Crystal, Space group, System, Theory, Remark, Result
4H-carborundum, -, "substitutional Ga impurity at the Si site neighboring a H interstitial, 4H polytype, charge 0, on the Si site with 4 C at 1.89 to 1.90 Å, atom: C with 3 Si at 1.85 to 1.86 Å and 1 Ga at 1.92 Å, 1.9 Å from the defect", PBEsol ΔSCF on r²SCAN geometries, such values missed their lab check, carbon 1s core-electron binding energy minus its value at the same site in the defect-free lattice -0.26 eV; C 1s XPS chemical shift vs. the mean of all carbon sites in the defect-free crystal -0.23 eV
the reaction CH3CH2I* → CH3CHI* + H* on Mo(110) precovered with 2.7 CH2CHCH2 per nm², -, 1.12 nm² cell, harmonic transition-state theory on rev-vdW-DF2, "this method missed its lab check on clean surfaces' barriers; the barrier may be too high, as the path starts above the reactants' lowest state; may be too fast, as any rise to the separated fragments isn't counted; a reactant or product has no intact minimum; further bonds break past the saddle", log10 k_fwd (s⁻¹) at 200 °C 4.6; log10 k_fwd (s⁻¹) at 300 °C 6.0; log10 k_fwd (s⁻¹) at 400 °C 6.9
rocksalt magnesium monoxide, -, "substitutional Au impurity at the Mg site, net spin 0 μB at charge +3 and 1 μB at charge +2", DD-r²SCAN, such values missed their lab check, classical (Franck-Condon) emission energy for radiative electron capture at charge +3 5.25 eV; vertical absorption energy for exciting a valence band electron to the defect at charge +3 3.37 eV
reaction SiH2Cl2* → SiH2Cl* + Cl* on Ni-terminated δ-Ni2Si(100) (b < a < c) with 22.9 Ni per nm² preadsorbed, -, 1.05 nm² cell, r²SCAN+rVV10//rev-vdW-DF2, not checked against measurements; may include the slab's own magnetism; an adsorbed state may be short-lived; it may split as it lands, energy of reaction with all species adsorbed separately -2.38 eV
gas-phase dissociation CoCp(CO)(SMe2) → CoCp(CO) + Me2S, -, -, ωB97M-V//ωB97X-D3(BJ), not checked against measurements; a ground state's spin is unsure, 0 K bond dissociation energy 0.59 eV
"SiMe3Cl adsorbed on Pt(111), with a quarter layer of O in fcc hollows (2×2)", -, "coverage 0.94 per nm², reacted: split into SiC3H9 (on O) and Cl (on Pt), 1 Si-Cl bond opened", r²SCAN+rVV10, not checked against measurements; other products may be lower, adsorption energy of the reacted state relative to the gas-phase molecule (negative if exothermic) -1.35 eV
Ga on Si's site near the interface of SiO2 on the polar faces of Al0.25Ga0.75N, -, "1.2 Å into the amorphous SiO2 from interface 2, the N face, (000-1), of Al0.25Ga0.75N against SiO2, at a site bonded to 1 N + 3 O, Fermi level at the VBM of Al0.25Ga0.75N, against α-Ga and Si", HSE06, one site in one model; includes a wider rearrangement of the stack; a hybrid's energy for a metal is a doubtful reference; not checked against measurements, defect formation energy in charge state +1 1.87 eV
the aqueous cleavage of the Si-N bond of SiH(OH)2-NHSiH3 (a cluster model of silicon nitride) by water (helped by NH3), -, "3 further explicit waters, etchant at 1 mol/L, associative path", r²SCAN-D4/SMD//B3LYP-D4, this method missed its lab check; ωB97M-V's Si-N barriers are far below those from measured etch rates, ΔG‡ at 25 °C (maximum rise in G from the reactants or any prior minimum) 42.9 kJ/mol; lg(k/s⁻¹) per bond from Eyring theory at 25 °C and c(etchant) = 1 mol/L 5.3
"As monovacancy near the interface of Al2O3-capped, Ga-terminated GaAs(001)", -, "4.7 Å into the GaAs from interface 1, the upper cation-terminated (001) face of GaAs against Al2O3, at a site bonded to 4 Ga", HISS, one site in one model; a nearby site is lower; a lower state of another sort isn't counted; the same calculation in HSE06 missed its lab check, (+3/+1) charge transition level above the VBM of GaAs 0.15 eV
reaction Hf(CH3O)(MeCp)2* → Hf(MeCp)2* + CH3O* on Si-terminated HfSi(210) (axes b < c < a), -, -, optB88-vdW//rev-vdW-DF2, the same calculation in rev-vdW-DF2 missed its lab check, energy barrier for the surface reaction from the adsorbed initial state 1.32 eV
low-density amorphous structure of InGaZnO4 at 5.53 grams per cubic centimetre, -, "O atom (neighbours Ga at 1.98 Å (which has 5 O), In at 2.08 Å (5 O), In at 2.24 Å (6 O), Zn at 2.30 Å (5 O)), defect-free, quenched sample 7, 1 eV broadening, energy scale calibrated to ZnO's measured peak", r²SCAN with half a core hole, such values missed their lab check; a learned potential made the glass, oxygen K-edge XAS onset (0.25 Mb cross-section threshold) 531.65 eV; intensity-weighted mean energy of the O K-edge absorption (528–548 eV) 538.33 eV; X-ray energy at which the O K-edge absorption has its only peak 534.6 eV
(2×1)-reconstructed Si0.25Ge0.75(001) surface terminated with hydrogen except at the reaction site, -, "band of the antisymmetric B-H stretch of BH2 bonded to two Si (one mode per cell) at the reacting site after the step B2H6(g) → BH3* + BH3(g) (at the two atoms of one dimer (bare Si and bare Si)), 2.5 nm² cell", rev-vdW-DF2, the product may have lower forms, average length of the stretching bonds 1.207 Å
zincblende SiGe, -, "substitutional Ta impurity at the Si site, an ordered alloy, charge -1, spin 1, about Td symmetry, nucleus: Si with 4 Ge at 2.39 to 2.40 Å, 3.96 Å from the atom with the most spin, mean of 12 alike", r²SCAN on HSE06 geometries, the isotropic part lacks core polarization, isotropic ²⁹Si hyperfine parameter A_iso -29.1 MHz; A_dip(²⁹Si) (A∥ = A_iso + 2A_dip) -0.85 MHz
Si2N2O, Cmc21, "N on O's site next to O on N's site, in its lowest form at each charge", DD-r²SCAN, not checked against measurements, "defect relaxation volume in charge state -2 at EF = E_VBM 1.8 Å³; relaxation volume for q = -2, EF at the CBM -18.4 Å³; rate of change of the formation energy with equibiaxial tensile strain in (001), charge -2, Fermi level at the top of the valence band 50 meV/%; strain derivative of the defect formation energy under uniaxial tension along [100], charge state -2, Fermi level at the VBM 44 meV/%"
the reaction SiHCl3* → SiHCl2* + Cl* on Co/Si-terminated CoSi(100) precovered with 4.3 PF3 per nm², -, 1.17 nm² cell, harmonic transition-state theory on optB88-vdW//rev-vdW-DF2, the same calculation in rev-vdW-DF2 missed its lab check on clean surfaces' barriers; an adsorbed state may be short-lived; the saddle has no imaginary mode on a rigid slab; an earlier saddle may be higher, log10 k_fwd (s⁻¹) at 200 °C -3.5; log10 k_fwd (s⁻¹) at 300 °C -0.9; log10 k_fwd (s⁻¹) at 400 °C 0.9
chlorine-on-oxygen substitutional defect in amorphous indium-gallium-zinc oxide (In:Ga:Zn molar ratio of 1:1:4), -, "Fermi level at the conduction band minimum, against ½Cl2 and ½O2", DD-PBE0, a learned potential made the glass; not checked against measurements, σ of the defect formation energy E^f over all sampled sites for q = +1 0.76 eV
crystalline AlAs (F-43m) containing 6.25 Be_Al impurities per hundred Al sites (1.4×10²¹ cm⁻³), -, "periodic array of neutral dopants, at the undoped r2SCAN lattice, no spin-orbit coupling", HSE06 on r²SCAN geometries, not checked against measurements, rigid-band EV − EF of the undoped host at the same hole density 0.238 eV; g(EF) of the undoped host in the rigid-band model at equal hole concentration 8.6e+21 per eV per cm³
Ga2O3 in the amorphous state, -, "Ga atom (neighbours O at 1.90, 1.90, 1.93, 2.01 and 2.03 Å; nearest metal Ga at 2.86 Å; 3.57 Å from the defect) at an O vacancy (charge +2; the missing O was bonded to 3 Ga; nearest metals Ga at 1.4 Å, Ga at 2.0 Å, Ga at 2.3 Å, Ga at 2.7 Å and Ga at 3.3 Å)", HSE06 ΔSCF on r²SCAN geometries, "not checked against measurements; a learned potential made the glass; without the cell's charged background, about 0.2 eV higher per unit of positive charge", Ga 2p core-level binding energy shift relative to the Ga average in the defect-free film -0.06 eV
monoclinic hafnium(IV) oxide, -, "substitutional Ta impurity at the Hf site neighboring a N interstitial, charge +1, spin 1/2, about C1 symmetry, nucleus: Ta with 7 O at 2.00 to 2.27 Å and 1 N at 2.10 Å, part of the defect, 2.1 Å from the atom with the most spin", DD-PBE0 on HSE06 geometries, transition-metal guests' couplings missed their lab check; this charge is never the stable one; the isotropic part lacks core polarization, dipolar hyperfine coupling constant of ¹⁸¹Ta (T in A∥ = a_iso + 2T) 1.67 MHz
unsupported 6-cation-layer ZrO2 (001) slab cleaved from the antipolar Pbca phase, -, "indexed on a 10.1 × 5.3 × 5.1 Å cell, bare, doped with 1 Ti for Zr per 53 Å² cell, dopants in the second cation layer", r²SCAN+rVV10, not checked against measurements; includes a lasting rearrangement of the host, avg. effective CN of Ti 5.5; ⟨d_bond⟩ of Ti 1.965 Å; average Bader charge on the titanium atoms 2.30 e; average change in host bond vectors far from the dopant sites 0.02 Å
fluorite calcium difluoride, -, "vacancy-mediated Ni diffusion on the Ca sublattice, path: the lowest for long-range travel, charge -2", HSE06, a rival form or path lies close; the supercell may bias an open shell's anisotropy; not checked against measurements, "lowest slope of migration energy vs. tensile biaxial strain in the (001) plane among hop orientations -168 meV/%; maximum ∂Em/∂ε_biax over orientations, (001) plane, tensile strain positive -12 meV/%; smallest signed change in migration barrier per unit tensile strain over all orientations, uniaxial stress along [110] -81 meV/%; highest change in migration barrier per unit tensile strain over all orientations, uniaxial stress along [110] 75 meV/%"
tetragonal hafnium(IV) silicate, #141, "substitutional N impurity at the O site, net spin 1 μB at charge 0 and 0 μB at charge -1", HISS, -, ΔQ in the one-dimensional configuration coordinate diagram (0/-1) 2.70 amu^½ Å; maximum displacement of any atom between the q = 0 and q = -1 geometries 0.14 Å
surface decomposition of CH2CCH2* to CH2CCH* + H* on the Al termination of NiAl(100), -, -, harmonic transition-state theory on optB88-vdW//rev-vdW-DF2, the same calculation in rev-vdW-DF2 missed its lab check on barriers, log10 k_fwd (s⁻¹) at 200 °C 3.8; log10 k_fwd (s⁻¹) at 300 °C 5.4; log10 k_fwd (s⁻¹) at 400 °C 6.5; log10 of the backward rate constant in site⁻¹ s⁻¹ at 300 °C and unit coverages 2.3; log10 of the fraction of gas-phase collisions with the surface that lead to reaction at 300 °C 0.0
cubic platinum dialuminide, #225, "Zn diffusion via vacancies, on Al's site, paired with a vacancy of Al", optB86b-vdW on r²SCAN geometries, not checked against measurements, solute–vacancy binding enthalpy at 0 K (positive when the pair is bound) 0.00 eV